Relaxed structures from a DFT study of interstitial Cu near the interface of amorphous Al2O3 on amorphous InGa3Zn2O8

They can include metastable forms and reference structures, such as a clean host or a free molecule. Learned potentials proposed many of the starting structures, and made any amorphous part.

A periodic cell (Al52CuGa30In10O158Zn20, charge +3, net moment 2 μB), relaxed in r2SCAN:
271
Lattice="11 0 0 0 11 0 0 0 25.3497" pbc="T T T"
Ga 8.398 3.898 0.12
O 7.87 9.369 0.15
O 0.348 10.023 0.276
In 2.479 3.878 0.395
Zn 7.334 0.255 0.592
Zn 3.633 0.715 0.667
O 8.993 5.604 0.832
Ga 9.621 9.234 0.846
Ga 5.576 5.134 0.932
O 3.744 5.508 1.047
O 6.302 7.006 0.961
Ga 3.203 7.281 1.051
O 5.739 3.165 1.167
In 10.985 6.206 1.229
O 1.432 7.798 1.273
O 2.978 2.308 1.665
O 3.307 10.122 1.708
O 0.275 1.089 1.752
Zn 10.757 2.958 1.81
O 8.828 3.172 1.755
Cu 8.098 6.947 1.805
Zn 1.439 9.873 1.927
O 8.964 10.576 2.105
O 6.228 0.385 2.178
O 9.798 7.822 2.226
O 0.76 4.527 2.36
Ga 6.046 2.136 2.62
O 3.992 7.766 2.689
O 5.989 5.327 2.829
Ga 10.252 0.394 3.174
Zn 8.164 4.234 3.239
Ga 5.657 7.155 3.165
O 7.312 8.008 3.221
Ga 2.796 2.024 3.44
Ga 3.889 9.932 3.425
In 7.287 10.107 3.45
O 0.331 9.818 3.594
O 4.626 2.493 3.862
O 7.266 2.578 3.922
Ga 10.585 8.089 3.895
Zn 4.711 4.518 3.978
O 0.844 6.767 3.956
O 2.783 0.337 4.08
Ga 1.252 4.841 4.12
Zn 2.706 7.198 4.233
O 10.074 1.861 4.29
O 5.441 9.831 4.372
O 1.823 3.017 4.59
O 3.105 5.341 4.668
O 8.392 5.407 4.684
O 8.671 10.759 4.882
Zn 7.816 7.201 4.997
O 3.046 8.906 4.96
Ga 8.324 1.625 5.123
O 5.542 7.247 5.116
Zn 1.609 10.29 5.122
O 9.581 8.003 5.439
Ga 5.402 2.395 5.59
O 5.781 4.2 5.712
Zn 10.73 2.848 5.869
O 0.506 4.663 5.856
Ga 4.712 8.844 5.923
O 6.662 1.155 6.054
Zn 4.766 5.926 6.326
O 8.796 2.793 6.543
In 2.419 3.819 6.591
In 7.688 4.733 6.583
O 0.498 10.204 6.637
Zn 10.719 6.222 6.708
In 9.184 9.696 6.693
O 3.973 2.356 6.763
O 4.536 10.445 6.936
O 7.107 9.17 7.104
Ga 6.307 10.814 7.307
O 1.353 7.031 7.351
O 0.946 2.39 7.461
O 9.149 5.79 7.584
O 6.242 6.079 7.619
O 3.642 5.106 7.705
O 4.214 8.045 7.704
Zn 1.467 0.506 7.804
Ga 0.858 8.687 7.779
O 8.924 0.216 8.153
O 10.108 8.713 8.383
Ga 4.46 1.901 8.472
In 8.057 2.133 8.51
Ga 3.861 9.799 8.62
O 6.141 1.124 8.672
O 7.115 3.994 8.747
Zn 2.901 6.716 8.67
In 6.184 7.836 8.778
O 2.011 9.592 8.817
O 3.179 0.716 8.921
Ga 5.377 4.854 8.86
Ga 0.371 2.729 9.236
Zn 8.832 5.094 9.34
O 9.632 3.206 9.536
O 5.48 9.682 9.587
O 4.539 3.307 9.65
O 0.271 0.877 9.753
O 1.641 3.965 9.766
O 4.844 6.309 9.936
Ga 9.499 7.88 9.884
Ga 9.613 10.948 9.878
O 7.776 7.309 9.979
Zn 1.956 0.095 10.404
O 10.062 6.232 10.44
O 2.078 6.991 10.528
Zn 6.279 0.196 10.557
O 8.194 1 10.584
Ga 3.105 3.366 10.802
O 9.832 9.444 10.961
In 0.808 5.428 11.144
O 3.027 9.809 11.285
O 2.472 1.794 11.526
In 9.15 2.576 11.684
Zn 7.894 6.32 11.748
Ga 4.486 6.37 11.752
O 0.012 3.536 11.948
Ga 2.221 8.302 11.858
O 5.325 1.02 12.029
O 3.525 4.705 12.013
O 8.209 4.445 12.113
O 6.118 6.902 12.399
Zn 3.705 0.144 12.532
O 10.316 1.095 12.817
Ga 1.099 1.587 12.801
Ga 9.892 9.089 12.825
O 3.51 7.467 12.938
O 8.54 7.829 12.968
O 0.672 8.339 12.974
O 0.673 5.649 13.26
Ga 6.193 1.868 13.373
O 1.979 0.08 13.468
Ga 6.776 8.25 13.522
O 8.041 2.127 13.619
O 5.988 3.68 13.638
Al 0.077 4.07 13.661
Zn 4.111 4.15 13.74
O 6.605 10.047 13.745
Al 7.827 4.088 13.815
O 1.3 2.876 14.07
Al 0.753 7.065 14.248
O 9.746 10.03 14.402
Ga 9.475 0.948 14.578
O 9.574 4.058 14.579
O 7.526 5.596 14.788
Al 3.779 7.509 14.783
O 4.242 5.715 14.991
O 3.409 9.322 15.034
O 5.545 1.365 15.085
O 5.816 7.624 15.069
Al 2.029 10.479 15.101
O 2.133 6.807 15.255
O 10.387 7.282 15.305
Al 6.524 10.858 15.28
O 3.322 3.442 15.485
Al 5.908 5.799 15.611
Al 8.829 6.486 15.688
Al 1.492 2.518 15.833
O 8.114 0.376 15.899
O 10.579 1.915 15.89
Al 2.599 5.144 15.866
Al 9.992 8.997 15.893
O 2.33 0.954 16.011
O 0.721 9.652 16.021
Al 4.84 2.71 16.125
O 8.324 8.208 16.065
O 0.893 4.296 16.152
Al 9.906 3.594 16.383
O 5.875 4.133 16.465
O 5.806 9.829 16.496
Al 6.647 8.227 16.704
Al 4.132 9.396 16.665
O 8.191 2.893 16.933
O 9.086 5.213 16.938
O 4.142 7.685 16.958
O 6.754 6.381 17.179
Al 7.404 4.438 17.336
Al 8.086 1.231 17.456
O 4.403 1.945 17.614
O 2.73 5.343 17.611
O 2.986 10.192 17.628
Al 1.229 9.622 17.745
O 1.642 2.521 17.787
Al 2.781 1.022 17.879
Al 3.007 7.018 18.111
O 10.292 9.099 18.113
O 10.403 3.472 18.236
Al 1.291 4.339 18.201
O 1.508 7.953 18.24
O 6.653 0.653 18.332
O 6.981 8.566 18.432
O 9.467 0.812 18.488
Al 0.034 1.803 18.542
O 1.006 0.19 18.587
O 0.247 5.716 18.723
Al 7.369 6.865 18.905
Al 10.85 7.438 18.883
Al 9.565 5.03 18.99
O 7.62 4.771 19.078
O 9.118 6.862 19.135
Al 5.223 1.587 19.159
Al 6.505 10.088 19.328
Al 9.563 10.242 19.342
O 3.501 0.958 19.638
O 3.651 6.837 19.725
O 4.883 9.357 19.697
O 2.051 4.207 19.979
O 6.004 2.944 20.121
O 6.123 6.481 20.114
O 8.058 10.063 20.241
O 0.572 1.887 20.263
Al 1.129 0.144 20.457
Al 6.25 4.728 20.48
O 5.779 0.478 20.611
O 2.292 9.757 20.615
Al 3.076 5.488 20.658
O 0.28 7.527 20.698
Al 5.038 7.843 20.669
Al 3.965 10.546 20.665
O 9.813 4.668 20.765
O 10.595 10.267 20.751
Al 1.492 3.019 21.181
Al 6.593 1.823 21.448
O 4.467 4.704 21.446
Al 0.138 5.686 21.555
Al 1.912 8.253 21.581
O 1.843 6.346 21.652
O 6.323 8.562 21.756
O 8.295 2.224 21.918
Al 7.72 9.531 21.902
O 7.251 4.832 22.011
O 3.716 8.081 21.96
Al 8.823 3.97 22.063
O 2.857 2.41 22.174
O 1.138 0.402 22.261
O 0.711 4.048 22.365
O 4.032 10.89 22.517
Al 4.225 3.411 22.65
Al 10.752 10.211 22.583
O 9.252 9.052 22.679
O 5.716 2.466 22.837
O 7.198 0.026 22.901
Al 2.604 0.839 23.032
O 10.215 6.065 22.97
O 0.963 8.87 23.041
Al 6.711 5.742 23.44
Al 8.508 1.276 23.455
Al 9.453 7.491 23.537
Al 4.293 7.918 23.579
Al 5.484 10.736 23.553
O 10.054 0.493 23.849
O 9.328 3.767 23.803
O 5.217 6.491 23.808
O 7.773 7.083 23.906
Al 0.074 4.2 23.994
O 5.43 9.121 24.298
O 4.098 3.483 24.407
O 2.169 0.735 24.701
Al 5.782 2.609 24.736
O 2.925 8.02 24.695
O 6.713 4.501 24.767
Al 1.122 8.486 24.806
O 5.259 0.843 24.917
O 7.641 1.93 24.866
O 1.062 5.285 24.996
O 10.376 7.847 24.998
Al 6.734 8.104 24.952
O 0.463 2.775 25.098
Al 0.445 0.917 25.224

A periodic cell (Al52CuGa30In10O158Zn20, charge +1), relaxed in r2SCAN:
271
Lattice="11 0 0 0 11 0 0 0 25.3497" pbc="T T T"
Ga 8.194 3.695 0.2
O 7.838 9.377 0.174
O 0.23 9.847 0.237
Cu 9.08 6.349 0.335
In 2.638 3.943 0.438
Zn 7.254 0.236 0.611
Zn 3.605 0.691 0.646
O 5.63 7.266 0.709
Ga 3.587 7.368 0.95
Ga 9.539 9.133 0.956
Ga 5.8 5.32 1.064
O 3.834 5.487 1.116
O 5.899 3.215 1.203
O 1.595 7.799 1.161
O 7.885 5.34 1.27
Zn 0.083 2.807 1.645
O 9.176 2.992 1.59
In 0.355 6.216 1.574
O 0.365 0.891 1.735
O 2.997 2.293 1.681
O 3.294 10.12 1.69
Zn 1.423 9.829 1.87
O 6.196 0.351 2.23
O 8.934 10.537 2.154
O 9.84 7.743 2.304
O 0.883 4.365 2.425
Ga 6.038 2.118 2.638
O 3.895 7.84 2.786
O 5.909 5.627 2.968
Zn 8.135 6.34 3.019
Ga 10.245 0.369 3.159
O 7.248 8.023 3.218
Zn 8.787 3.634 3.311
Ga 3.805 9.837 3.424
Ga 2.836 2.005 3.474
Ga 5.566 7.41 3.49
In 7.253 10.049 3.522
O 0.344 9.815 3.578
O 0.895 6.673 3.761
O 7.332 2.446 3.896
O 4.649 2.553 3.882
Zn 4.723 4.588 3.966
Ga 10.658 8.079 3.965
O 2.834 0.32 4.103
Ga 1.286 4.726 4.187
O 10.015 1.868 4.27
Zn 2.751 7.126 4.325
O 8.764 5.176 4.4
O 5.361 9.668 4.385
O 1.793 2.893 4.665
O 3.064 5.224 4.738
O 8.678 10.687 4.938
O 2.858 8.902 5.045
Zn 1.546 10.37 5.119
Ga 8.293 1.519 5.212
O 5.031 7.23 5.264
Ga 5.44 2.432 5.609
O 10.016 7.97 5.638
O 5.894 4.226 5.669
Zn 10.697 2.849 5.92
O 0.505 4.66 5.889
O 6.604 1.087 6.034
Ga 4.483 8.85 6.041
In 7.796 4.928 6.309
O 8.746 2.813 6.525
Zn 4.781 5.812 6.456
In 2.414 3.823 6.647
Zn 10.729 6.314 6.639
In 9.14 9.579 6.72
O 0.496 10.286 6.672
O 4.026 2.412 6.79
O 4.493 10.444 7.021
O 7.101 9.174 7.22
O 1.372 7.043 7.409
Ga 6.28 10.795 7.367
O 0.944 2.4 7.486
O 9.2 5.697 7.536
O 6.301 6.022 7.665
Ga 0.856 8.72 7.736
Zn 1.5 0.519 7.815
O 3.628 5.072 7.803
O 4.17 8.067 7.871
O 8.908 0.242 8.123
O 10.126 8.761 8.444
Ga 4.466 1.916 8.503
In 8.065 2.188 8.528
O 6.151 1.159 8.672
Zn 2.876 6.7 8.726
In 6.184 7.835 8.789
O 1.976 9.618 8.837
Ga 3.846 9.804 8.759
O 3.175 0.743 8.957
O 7.146 3.993 9.023
Ga 5.468 4.834 8.977
Ga 0.381 2.725 9.26
Zn 8.79 5.117 9.315
O 9.663 3.221 9.563
O 5.514 9.717 9.639
O 4.542 3.297 9.703
O 0.252 0.884 9.783
O 1.635 3.958 9.814
Ga 9.596 10.946 9.844
Ga 9.517 7.894 9.925
O 4.883 6.3 9.986
O 7.79 7.317 9.983
Zn 1.908 0.07 10.409
O 10.066 6.224 10.418
Zn 6.325 0.231 10.578
O 8.209 1.018 10.589
O 2.08 6.951 10.588
Ga 3.099 3.358 10.835
O 9.819 9.467 10.986
In 0.768 5.399 11.2
O 3.037 9.79 11.251
O 2.471 1.762 11.518
In 9.178 2.606 11.699
Zn 7.881 6.322 11.746
Ga 4.478 6.366 11.786
Ga 2.214 8.297 11.872
O 5.327 1.032 12.04
O 3.53 4.695 12.045
O 0.027 3.539 12.061
O 8.204 4.459 12.118
O 6.115 6.905 12.423
Zn 3.699 0.154 12.499
O 10.303 1.054 12.807
Ga 1.078 1.55 12.774
Ga 9.883 9.117 12.848
O 3.515 7.49 12.955
O 8.536 7.844 12.97
O 0.663 8.35 12.983
O 0.695 5.664 13.297
Ga 6.195 1.875 13.387
O 1.986 0.039 13.452
Ga 6.774 8.255 13.534
O 8.041 2.121 13.613
O 5.994 3.686 13.649
Al 0.183 4.079 13.839
Zn 4.11 4.127 13.763
Al 7.837 4.1 13.813
O 6.591 10.05 13.753
O 1.395 2.792 14.03
Al 0.746 7.09 14.272
O 9.736 10.033 14.435
Ga 9.466 0.947 14.573
O 9.556 4.038 14.567
O 7.519 5.616 14.772
Al 3.779 7.523 14.796
O 4.225 5.72 14.989
O 5.537 1.372 15.1
O 5.791 7.629 15.076
O 3.423 9.324 15.072
Al 2.052 10.487 15.103
O 2.133 6.846 15.274
O 10.375 7.302 15.322
Al 6.503 10.857 15.291
O 3.33 3.448 15.507
Al 5.899 5.803 15.599
Al 8.812 6.51 15.69
Al 1.531 2.526 15.802
O 0.863 4.316 15.848
Al 2.569 5.158 15.843
O 8.095 0.386 15.891
O 10.585 1.921 15.869
Al 9.994 9.012 15.945
O 2.349 0.963 16.017
O 0.736 9.671 16.009
Al 4.839 2.713 16.149
O 8.303 8.226 16.061
Al 9.874 3.59 16.351
O 5.867 4.141 16.457
O 5.789 9.822 16.502
Al 6.634 8.225 16.71
Al 4.123 9.377 16.718
O 8.174 2.899 16.921
O 9.063 5.211 16.906
O 4.128 7.666 17.011
O 6.747 6.385 17.156
Al 7.392 4.45 17.326
Al 8.055 1.24 17.444
O 4.401 1.972 17.648
O 2.667 5.315 17.594
O 2.981 10.22 17.639
Al 1.233 9.65 17.737
O 1.649 2.591 17.751
Al 2.784 1.049 17.89
Al 2.951 6.991 18.13
O 10.273 9.139 18.053
O 10.427 3.499 18.163
O 1.497 7.986 18.211
O 6.624 0.65 18.296
Al 1.283 4.359 18.321
O 6.943 8.559 18.435
O 0.994 0.24 18.549
O 9.455 0.845 18.451
Al 0.019 1.829 18.494
O 0.22 5.762 18.554
Al 9.567 5.081 18.92
Al 7.35 6.859 18.899
Al 10.848 7.465 18.912
O 7.62 4.797 19.053
O 9.094 6.891 19.074
Al 5.232 1.578 19.192
Al 6.468 10.094 19.319
Al 9.548 10.27 19.293
O 4.824 9.378 19.625
O 3.5 0.957 19.653
O 3.548 6.809 19.766
O 6.053 6.456 20.049
O 6.072 2.933 20.101
O 1.931 4.282 20.079
O 0.541 1.921 20.224
O 8.048 10.109 20.172
Al 1.071 0.179 20.438
Al 6.271 4.718 20.467
O 5.832 0.484 20.605
O 9.918 4.689 20.637
O 0.292 7.52 20.636
Al 5.001 7.846 20.596
O 2.181 9.768 20.564
Al 3.861 10.482 20.648
O 10.53 10.334 20.725
Al 3.036 5.503 20.814
Al 1.324 3.067 21.246
Al 6.686 1.851 21.444
O 4.463 4.601 21.382
Al 0.152 5.847 21.471
Al 1.816 8.167 21.494
O 6.342 8.581 21.597
O 3.671 8.252 21.833
Al 7.669 9.613 21.822
O 1.893 6.267 21.922
O 8.357 2.371 22.004
O 7.308 4.894 21.961
Al 9.011 4.258 22.147
O 1.077 0.402 22.248
O 2.72 2.451 22.206
O 0.449 3.992 22.448
Al 10.712 10.19 22.54
O 3.986 10.967 22.462
Al 4.189 3.345 22.598
O 9.161 9.109 22.642
O 9.856 6.08 22.664
O 7.203 0.11 22.835
O 5.673 2.39 22.803
Al 2.538 0.838 23.021
O 0.863 8.807 23.025
Al 8.526 1.315 23.44
Al 6.622 5.726 23.369
O 5.112 6.48 23.38
Al 9.326 7.534 23.385
Al 4.292 7.975 23.421
Al 5.457 10.875 23.47
O 10.03 0.455 23.845
O 9.304 3.918 24.009
O 7.682 7.069 24.02
Al 0.082 3.986 24.148
O 5.455 9.207 24.095
O 4.043 3.381 24.366
O 6.558 4.444 24.622
O 2.986 8.03 24.598
O 2.151 0.508 24.679
Al 5.733 2.673 24.718
Al 1.163 8.389 24.766
O 5.26 0.87 24.934
O 7.621 1.911 24.868
O 10.242 7.65 24.944
O 0.554 2.55 25.05
Al 6.631 8.214 24.974
O 0.989 5.149 25.134
Al 0.424 0.72 25.179

A periodic cell (Al52CuGa30In10O158Zn20, charge +1), relaxed in r2SCAN:
271
Lattice="11 0 0 0 11 0 0 0 25.3497" pbc="T T T"
O 7.876 9.371 0.219
O 0.316 9.999 0.262
In 2.425 3.916 0.411
Cu 8.422 6.138 0.377
Zn 7.489 0.277 0.733
Zn 3.576 0.739 0.686
O 5.71 7.135 0.757
Ga 5.521 5.179 0.962
Ga 3.451 7.36 0.986
Ga 9.618 9.195 0.97
O 5.785 3.159 1.14
O 3.675 5.483 1.089
O 1.577 7.859 1.234
O 8.898 2.925 1.539
Zn 10.834 2.999 1.648
In 0.199 6.297 1.555
O 0.315 1.107 1.7
O 3.009 2.344 1.675
O 3.333 10.141 1.695
O 9.218 5.532 1.853
Zn 1.463 9.894 1.877
O 8.965 10.657 2.126
O 6.241 0.385 2.212
O 0.921 4.415 2.373
O 9.96 8.03 2.443
Ga 6.046 2.144 2.627
O 3.992 7.842 2.728
O 6 5.446 2.794
Ga 10.293 0.488 3.138
Zn 8.509 4.016 3.14
O 7.258 8.09 3.108
Zn 8.58 6.756 3.329
Ga 5.673 7.247 3.252
Ga 3.887 9.892 3.417
Ga 2.845 2.072 3.457
In 7.282 10.094 3.534
O 0.466 10.017 3.615
O 0.962 6.742 3.773
O 4.669 2.586 3.87
O 7.34 2.583 3.85
Zn 4.79 4.609 3.979
Ga 10.902 8.263 4.024
O 2.944 0.395 4.102
Ga 1.322 4.78 4.133
O 10.053 1.934 4.273
Zn 2.849 7.148 4.258
O 5.415 9.812 4.425
O 8.682 5.311 4.552
O 1.814 2.947 4.659
O 3.114 5.253 4.705
O 8.688 10.77 4.928
O 2.931 8.936 4.97
Ga 8.328 1.645 5.133
O 5.141 7.228 5.093
Zn 1.698 10.488 5.17
Ga 5.423 2.477 5.606
O 10.096 8.067 5.63
O 5.873 4.265 5.692
O 0.536 4.731 5.845
Zn 10.696 2.943 5.883
Ga 4.59 8.854 5.939
O 6.643 1.18 6.006
In 7.771 4.973 6.409
Zn 4.78 5.92 6.406
O 8.758 2.882 6.514
In 2.425 3.869 6.617
Zn 10.73 6.351 6.611
In 9.165 9.65 6.693
O 0.608 10.326 6.692
O 4.008 2.42 6.784
O 4.504 10.46 6.966
O 7.12 9.227 7.191
Ga 6.286 10.848 7.266
O 1.363 7.066 7.446
O 0.933 2.478 7.478
O 9.22 5.8 7.587
O 6.29 6.087 7.643
O 4.221 8.062 7.745
Zn 1.507 0.614 7.811
O 3.662 5.109 7.767
Ga 0.884 8.758 7.758
O 8.953 0.289 8.084
Ga 4.464 1.921 8.49
In 8.055 2.193 8.47
O 10.144 8.86 8.462
O 6.146 1.144 8.646
Zn 2.899 6.74 8.709
Ga 3.864 9.8 8.66
In 6.2 7.872 8.774
O 3.162 0.746 8.931
O 7.128 4.021 8.901
Ga 5.428 4.862 8.913
O 2.04 9.54 8.911
Ga 0.366 2.749 9.26
Zn 8.813 5.106 9.316
O 9.632 3.215 9.546
O 5.46 9.693 9.645
O 4.542 3.306 9.687
O 0.275 0.889 9.755
O 1.644 3.967 9.806
Ga 9.623 10.926 9.798
Ga 9.523 7.902 9.894
O 4.859 6.322 9.955
O 7.79 7.354 9.987
Zn 1.929 0.047 10.399
O 10.06 6.242 10.44
Zn 6.305 0.21 10.549
O 8.205 0.977 10.554
O 2.115 6.959 10.605
Ga 3.103 3.352 10.828
O 9.829 9.466 10.984
In 0.791 5.423 11.162
O 3.01 9.81 11.344
O 2.467 1.775 11.548
In 9.132 2.558 11.666
Zn 7.886 6.316 11.732
Ga 4.46 6.368 11.76
Ga 2.215 8.297 11.905
O 5.323 1.02 12.03
O 10.995 3.518 11.957
O 3.523 4.692 12.038
O 8.209 4.44 12.122
O 6.106 6.876 12.408
Zn 3.689 0.167 12.543
O 10.297 1.083 12.828
Ga 1.08 1.564 12.808
Ga 9.87 9.091 12.832
O 3.51 7.46 12.974
O 8.521 7.824 12.971
O 0.651 8.324 13.003
O 0.636 5.632 13.278
Ga 6.177 1.859 13.385
O 1.963 0.072 13.501
Ga 6.753 8.226 13.526
O 8.023 2.105 13.614
O 5.98 3.67 13.648
Al 0.055 4.045 13.672
Zn 4.1 4.132 13.76
Al 7.818 4.078 13.814
O 6.569 10.021 13.755
O 1.281 2.852 14.078
Al 0.717 7.045 14.27
O 9.723 10.015 14.418
Ga 9.449 0.931 14.581
O 9.55 4.021 14.582
O 7.506 5.585 14.782
Al 3.755 7.485 14.814
O 4.217 5.69 15.014
O 5.515 1.348 15.093
O 5.783 7.599 15.077
O 3.369 9.292 15.069
Al 2 10.459 15.13
O 2.104 6.776 15.265
O 10.349 7.265 15.321
Al 6.485 10.833 15.289
O 3.3 3.415 15.495
Al 5.89 5.769 15.613
Al 8.79 6.474 15.715
Al 1.46 2.495 15.846
O 8.079 0.349 15.898
O 10.553 1.889 15.894
Al 2.567 5.114 15.879
Al 9.963 8.979 15.914
O 2.298 0.936 16.037
O 0.684 9.639 16.044
Al 4.807 2.681 16.148
O 0.864 4.266 16.142
O 8.287 8.201 16.069
Al 9.877 3.567 16.389
O 5.85 4.102 16.471
O 5.758 9.802 16.496
Al 6.608 8.204 16.704
Al 4.088 9.363 16.703
O 8.16 2.853 16.921
O 9.044 5.173 16.924
O 4.107 7.651 16.988
O 6.738 6.355 17.164
Al 7.382 4.395 17.342
Al 8.05 1.198 17.458
O 4.361 1.915 17.635
O 2.705 5.305 17.619
O 2.937 10.171 17.645
O 1.607 2.509 17.808
Al 1.179 9.595 17.779
Al 2.734 0.997 17.907
Al 2.953 6.98 18.136
O 10.264 9.088 18.139
O 10.36 3.444 18.24
Al 1.249 4.333 18.221
O 1.473 7.93 18.24
O 6.611 0.611 18.311
O 6.932 8.537 18.426
O 9.426 0.794 18.498
O 0.96 0.183 18.602
Al 10.994 1.79 18.565
O 0.189 5.71 18.62
Al 7.331 6.839 18.896
Al 9.541 5.032 18.987
Al 10.827 7.415 18.977
O 7.598 4.72 19.074
O 9.063 6.838 19.113
Al 5.183 1.525 19.172
Al 6.462 10.059 19.327
Al 9.529 10.224 19.355
O 3.469 0.892 19.655
O 4.845 9.32 19.679
O 3.564 6.809 19.761
O 1.959 4.237 20.012
O 6.043 6.413 20.036
O 5.992 2.89 20.093
O 8.018 10.022 20.226
O 0.528 1.876 20.287
Al 6.204 4.68 20.45
Al 1.066 0.127 20.481
O 5.774 0.432 20.601
Al 4.997 7.788 20.635
O 2.177 9.704 20.59
Al 3.022 5.474 20.748
O 0.252 7.464 20.707
Al 3.856 10.43 20.673
O 9.827 4.702 20.759
O 10.506 10.316 20.791
Al 1.405 3.041 21.21
Al 6.555 1.796 21.431
O 4.456 4.612 21.36
Al 1.818 8.118 21.537
Al 0.188 5.783 21.567
O 6.363 8.411 21.687
O 8.265 2.2 21.901
O 1.948 6.252 21.896
O 3.694 8.2 21.884
Al 7.678 9.469 21.871
Al 8.836 3.955 22.019
O 7.254 4.816 21.967
O 2.791 2.414 22.169
O 1.116 0.349 22.284
O 0.617 4.033 22.397
O 3.993 10.898 22.491
Al 4.174 3.404 22.623
Al 10.729 10.161 22.593
O 9.181 9.022 22.716
O 5.662 2.442 22.821
O 7.148 10.974 22.852
Al 2.576 0.84 23.026
O 10.203 6.054 23.017
O 0.873 8.784 23.065
Al 8.462 1.163 23.37
Al 6.665 5.715 23.376
O 5.123 6.379 23.47
Al 4.295 7.879 23.472
Al 5.432 10.744 23.537
Al 9.498 7.512 23.574
O 10.014 0.461 23.83
O 9.268 3.781 23.789
Al 0.005 4.294 24.011
O 7.772 6.994 24.125
O 5.458 9.097 24.172
O 4.029 3.471 24.388
O 2.97 8.013 24.628
O 2.144 0.725 24.694
Al 5.63 2.569 24.721
O 6.667 4.501 24.736
O 7.56 1.82 24.774
Al 1.143 8.43 24.826
O 5.159 0.831 24.895
O 0.452 2.779 25.03
O 0.931 5.317 25.125
O 10.329 7.789 25.114
Al 6.667 8.191 25.083
Al 0.422 0.898 25.187
Ga 8.237 3.524 25.329
